Simulation summary

According to r2SCAN+rVV10, Bi₄Sr₃Sb₂O₁₈ (P321, #150) has an energy of formation of -1.74 eV/atom.

At the r2SCAN meta-GGA level, Ac4Al3CrO12 (P4/mmm) shows an energy of formation of -3.49 eV/atom.